Computed values

- initially bare Ge(100), with buckled dimers (p(2×2)), after adsorbing 4.7 Cl per nm², removal of one surface atom as GeCl(g), 1.28 nm² cell: HSE06//r2SCAN+rVV10 (remark: not checked against measurements; an upper bound) removal energy at the easiest site found, with any ligands taken from the surface 4.49 eV
- pristine RuAl (110) facet, Si atom (bonded to 2 H and 2 N, and to 2 Ru of the surface) of intact adsorbed SiH2(NMe2)2, coverage 1.00 × 10¹⁴ cm⁻²: PBEsol ΔSCF on r2SCAN+rVV10 geometries (remark: its lab check passed, but had no case like this; at best metastable, as a reacted form is lower) BE(Si 2p3/2) relative to the Fermi edge with single-line experimental calibration 100.01 eV
- non-crystalline InGaZnO4, O atom (bonded to 3 In; 3.58 Å from the defect) at interstitial H (charge +1; as a hydroxyl; nearest metals Ga at 2.5 Å, In at 2.6 Å, In at 2.8 Å, Zn at 2.8 Å and Ga at 2.8 Å): r²SCAN (remark: such values missed their lab check; a learned potential made the glass) NQCC C_Q for ¹⁷O 5.15 MHz, quadrupole asymmetry parameter η 0.09
- HCOOH adsorbed at the bare (10-10) facet of AlN, undissociated, 1.08 molecules/nm²: RPBE-D3//r2SCAN+rVV10 (remark: not checked against measurements; at best metastable, as a reacted form is lower in r2SCAN+rVV10) adsorption energy (negative if bound) -2.06 eV
- F-loss channel forming Hf(OH)3⁻ in DEA to gaseous HfF(OH)3: ωB97M-V//ωB97X-D3(BJ) (remark: not checked against measurements) reaction threshold energy from thermochemistry at 0 K 6.51 eV
- amorphous HfO2 with 6.7 OH per nm², reaction O-H* + Hf(MeCp)2Me(OMe) → O-Hf(MeCp)2Me* + MeOH (Hf(MeCp)2Me(OMe) = methoxo(methyl)bis(methylcyclopentadienyl)hafnium) at a full inhibitor layer of (dimethylamino)trimethylsilane (bound by SiMe3(NMe2) + H* → SiC3H9* + C2H7N; 2.5 per nm²), less one molecule per cell,, 1.19 nm² cell, gas at 10 Pa: transition-state theory on r2SCAN+rVV10 (remark: not checked against measurements; one patch of a glass that a learned potential made; with estimated vibrations) log10 of the site-normalized net reaction rate in s⁻¹ at 150 °C, with competing channels neglected -11.3, log10 of the site-normalized net reaction rate in s⁻¹ at 250 °C, with competing channels neglected -10.2, log10 of the site-normalized net reaction rate in s⁻¹ at 350 °C, with competing channels neglected -9.4
- the reaction Ru(C2H5)Cp(CO)2* → Ru(C2H4)Cp(CO)2* + H* on Ru(0001) precovered with 5.0 O per nm², 1.59 nm² cell: harmonic transition-state theory on rev-vdW-DF2 (remark: this method missed its lab check on clean surfaces' barriers; may be too fast, as any rise to the separated fragments isn't counted) log10 k_fwd (s⁻¹) at 200 °C 4.9, log10 k_fwd (s⁻¹) at 300 °C 6.1, log10 k_fwd (s⁻¹) at 400 °C 6.9, log10 γ (reaction probability per gas-phase collision with the surface, no blocking by the layer, 300 °C) 0.0
- (111) SrF2 surface, cell area 1.29 nm²: HSE06-D3(BJ)//r2SCAN+rVV10 slab VBM vs. vacuum -9.22 eV, CBM of the slab vs. vacuum -0.90 eV
- cluster of 3 Mo atoms on the bare TiN(100) surface, most favorable lying-down configuration: r2SCAN+rVV10 d_min(Mo-Mo) in the cluster 2.29 angstrom, shortest interatomic distance to N in the surface 2.01 angstrom, sum of the Bader charges of the cluster atoms 0.14 e, net Hirshfeld spin moment of the cluster 1.8 μ_B, energy to detach the cluster from the support with its shape held frozen (positive if bound) 6.29 eV
- magnesium aluminum oxide spinel, B_O defect, under the most favourable growth conditions for the dopant, Δμ_B = -0.19 eV and Δμ_O = -5.61 eV relative to the elemental phases: r2SCAN with HSE06 band edges (remark: not checked against measurements) formation energy (charge +2, Fermi level at VBM) -2.38 eV, formation energy (charge 0, Fermi level at VBM) 5.80 eV, formation energy (charge -1, Fermi level at VBM) 11.27 eV, formation energy (charge -2, Fermi level at VBM) 17.55 eV
- gas-phase ion-pair formation e⁻ + AlH2(NHMe) → AlH(NHMe)⁺ + H⁻ + e⁻: ωB97M-V//ωB97X-D3(BJ) (remark: not checked against measurements) reaction threshold energy from thermochemistry at 0 K 9.57 eV
- amorphous Si28B24N54C8H10 cell representing SiBCN with 8 at.% H, reaction Si-C + NH3 → Si-NH2 + H-C of one molecule with one Si-C bond, site selected as typical, Si–C distance 1.88 Å, first shell of 3 N and 1 C for the attacked Si, 1 B and 3 Si for the leaving C, Si–C–neighbor angles 77°, 99°, 115°: PBE0-D3(BJ) on r2SCAN+rVV10 geometries (remark: the glass is a bond-switching model; this glass's gap and easiest reactions may be those of defects; the highest of 2 saddles; the H passes by way of another atom; a higher saddle may lie on the way; the search may have missed a lower form) calculated supercell bandgap at the Γ point in the transition state 4.16 eV
- fluorinated cubic bixbyite In2O3(111) (bridging F: 3.4 nm⁻²), etch step *InF + *O + HF(g) + H2O(g) → *InF-F + *O-H + H2O(g) (HF splitting its H-F bond over InF and O, with H2O as the proton's relay), at a site with one In that starts bonded to O at 2.15, O at 2.16, O at 2.20, O at 2.25, O at 2.27 and F at 2.28 Å, 1.78 nm² cell: r2SCAN+rVV10 E_HOMO − E_vac of the slab before reaction -7.26 eV, slab conduction band minimum (CBM) including surface states, relative to vacuum, before reaction -5.52 eV
- Al/Ir-terminated IrAl(110) with one Al atom 2.2 Å below the surface replaced by Ta: RPBE on rescaled rev-vdW-DF2 geometries (remark: the same calculation in rev-vdW-DF2 missed its lab check on pure metals) formation energy of substitutional Ta on the Al site (referenced to the elemental solids) 0.59 eV, solute segregation energy (zero at the corresponding site 4.4 Å deep, negative where this site is more stable) -0.63 eV
- polar dissociation of an isolated TaFCl2 molecule to TaCl2⁺ and F⁻ by electron impact: PBE0-D3(BJ)//ωB97X-D3(BJ) (remark: not checked against measurements; a ground state's spin is unsure) reaction threshold energy from thermochemistry at 0 K 10.78 eV
- SiO2 (amorphous, dried, strained and exposed Si, free OH: 1.4/nm²), Ta atom (in Cl5Ta; bonded to 5 Cl, and to O of the surface) of reacted TaCl5 (inserted into a surface Si-O bond), coverage 0.69 × 10¹⁴ cm⁻²: r2SCAN ΔSCF on r2SCAN+rVV10 geometries (remark: its lab check passed, but had no case like this; one small patch, and a learned potential made the glass; the surface is metastable, as it has a lower form; its calibration, in a metal, may not carry over; other products may be lower; less sure for a transition metal in a compound) Ta 4f7/2 XPS binding energy referred to the vacuum level of the surface before adsorption and calibrated to a single measured peak 32.77 eV
- an isolated pair of neutral Na and Ar atoms, lowest electronic state found, relative to the separate atoms: scalar-relativistic r2SCAN (remark: not checked against measurements) E_int at R = 0.125 Å 10071.3 eV, E_int at R = 0.15 Å 7397.9 eV, E_int at R = 0.2 Å 4318.7 eV, E_int at R = 0.25 Å 2713.8 eV, E_int at R = 0.3 Å 1819.4 eV, E_int at R = 0.35 Å 1292.2 eV
- the gas-phase ion-pair formation e⁻ + TiCl4(NCMe) → TiCl4⁻ + MeCN⁺ + e⁻, NCMe: acetonitrile: B2GP-PLYP-D3(BJ)//ωB97X-D3(BJ) (remark: not checked against measurements) reaction threshold energy from thermochemistry at 0 K 9.84 eV
- Ni(iPr-amd) adsorbed on Si-terminated NiSi2(111), iPr-amd: N,N'-diisopropylacetamidinate: r2SCAN+rVV10//rev-vdW-DF2 (remark: the same calculation in rev-vdW-DF2 missed its lab check) formation energy relative to Ni(s), CH4(g), NH3(g) and H2(g) 5.32 eV
- vapor-phase elimination of atomic Br from CHBr2 to give CHBr: r2SCAN-D4//ωB97X-D3(BJ) (remark: not checked against measurements; a ground state's spin is unsure) bond dissociation energy (BDE) at 0 K 3.16 eV
- the aqueous cleavage of the Ge-O bond of Ge(OH)3-OGe(OH)3 (a cluster model of GeO2) by HO2⁻ (keeping its O-O bond), 3 further explicit waters, etchant at 1 mol/L, associative path: ωB97M-V/SMD//B3LYP-D4 (remark: this method missed its lab check) ΔEel(separated reactants → reactant complex) -100.2 kJ/mol, electronic energy of the first transition state (Ge–O bond formation with hydrogen transfer) with respect to the isolated reactants -74.9 kJ/mol, ΔEel(separated reactants → intermediate adduct) -113.0 kJ/mol, relative electronic energy of TS2 (Ge-O scission, separated reactants as zero) -69.0 kJ/mol, relative electronic energy of the product complex (separated reactants set to zero) -107.9 kJ/mol
- single gas-phase pair of neutral Cu and Pb atoms, ΔE = E_pair − ΣE_atom, lowest electronic state identified: scalar-relativistic Hartree-Fock (remark: not checked against measurements) E_int at R = 0.35 Å 8328.1 eV, E_int at R = 0.4 Å 5714.1 eV, E_int at R = 0.45 Å 4046.2 eV, E_int at R = 0.5 Å 2910.4 eV, E_int at R = 0.6 Å 1535.0 eV, E_int at R = 0.7 Å 858.3 eV
- 5L WS2 (AbA BaB AcA BaB AbA), site letters run upward through the stack, cations lowercase and anions uppercase: HSE06 on r2SCAN+rVV10 geometries (remark: not checked against measurements) E_CBM(0.53 Γ→K) − E_vac (top side) -3.808 eV, layer 1 contribution to the CBM (layers counted from the bottom) 12 %, layer 2 contribution to the CBM (layers counted from the bottom) 26 %, layer 3 contribution to the CBM (layers counted from the bottom) 23 %, layer 4 contribution to the CBM (layers counted from the bottom) 26 %, layer 5 contribution to the CBM (layers counted from the bottom) 12 %
- surface reaction CO2(a) → CO(a) + O(a) on the Si termination of tetragonal MoSi2(112) in the presence of 12.1 preadsorbed O atoms per nm², A = 1.24 nm²: harmonic transition-state theory on rev-vdW-DF2 (remark: this method missed its lab check on clean surfaces' barriers; the surface itself rearranges; the layer has a lower arrangement that the search missed; the barrier may be too high, as the path starts above the reactants' lowest state; the layer rearranges into a higher form than its reference, and a lower one may exist; may include a further rebuilding of the surface) log10 k_fwd (s⁻¹) at 200 °C 1.7, log10 k_fwd (s⁻¹) at 300 °C 3.7, log10 k_fwd (s⁻¹) at 400 °C 5.1
- amorphous In-Ga-Zn oxide (In:Ga:Zn = 1:2:1), O atom (of those within 4 Å) whose 1s level changes most at interstitial H (charge -1): LAK ΔSCF on r2SCAN geometries (remark: not checked against measurements; a learned potential made the glass; most sites include a lasting rearrangement of the glass; most sites probably have a lower form) 1σ spread of the O 1s core-level binding-energy shift over 15 sites 0.39 eV
- gaseous SBr, name: sulfur monobromide: ωB97X-D3(BJ) S Hirshfeld charge -0.03 e, Br Hirshfeld charge 0.03 e, Hirshfeld spin density on S 0.81, Hirshfeld spin density on Br 0.19
- polar orthorhombic (Pca21) Hf0.5Zr0.5O2 with Tb on 12.5% of the cation sites and compensating vacancies on 3.12% of the O sites, stress-free, one quasi-random Hf14Zr14Tb4O62 cell, single domain, axis 1 the long one and 3 along the polarization as counted from fluorite: r²SCAN (remark: not checked against measurements) piezoelectric charge constant d31 1.2 pm/V, piezoelectric charge constant d32 -3.2 pm/V, piezoelectric charge constant d15 3.0 pm/V, piezoelectric charge constant d24 9.7 pm/V
- the gas-phase reaction Zr(NMe2)(OH)3 → Zr(NMe2)(OH)2 + OH: r2SCAN-D4//PBE0-D3(BJ) (remark: not checked against measurements) ΔH_diss(298 K) of the bond 501.8 kJ/mol
- gaseous CdMe2, name: dimethylcadmium: binary-encounter-Bethe (BEB) theory on Hartree-Fock orbitals with an ωB97M-V threshold (remark: not checked against measurements; its ionization threshold is unsure) σ_ion (total, electron impact, 10 eV) 0.153 Å², σ_ion (total, electron impact, 12 eV) 0.648 Å², σ_ion (total, electron impact, 15 eV) 1.67 Å², σ_ion (total, electron impact, 20 eV) 3.86 Å², σ_ion (total, electron impact, 30 eV) 7.19 Å², σ_ion (total, electron impact, 50 eV) 9.93 Å²
- a stack of amorphous Al2O3 between Ru(0001) electrodes, interface 2: LAK (remark: one small model of the interface; the same calculation in HSE06 failed its lab check on electron barriers) hole barrier height from the Fermi level to the oxide VBM 2.85 eV
- pristine Rh(111), C atom (bonded to 3 H and N; one of 9 alike) of intact adsorbed Ta(NMe2)5, coverage 1.01 × 10¹⁴ cm⁻²: PBEsol ΔSCF on r2SCAN+rVV10 geometries (remark: not checked against measurements; at best metastable, as a reacted form is lower; the hole is probably overscreened in this small cell; a charge-transfer final state, so the main line may lie higher) C 1s core-level shift with respect to C bound to 3 H and N in gaseous PDMAT after adding the adsorbate-free surface's work function 0.30 eV
- Co grown pseudomorphically on Ni(110): RPBE (remark: the same calculation in r2SCAN+rVV10 missed its lab check on wetting) energy change per atom on transferring metal from its unstrained bulk to monolayer 1 (negative when it wets) 0.10 eV, incremental formation energy per atom of layer 2 vs. unstrained bulk metal 0.03 eV, incremental formation energy per atom of layer 3 vs. unstrained bulk metal -0.02 eV, first-monolayer wetting energy per unit area relative to the bulk metal (negative = wetting) 0.17 J/m^2, mean adatom binding energy in the first ML, gas-phase atom reference (positive = bound) 4.25 eV, energy of the substrate-capped first monolayer relative to the uncapped overlayer, per film atom -0.13 eV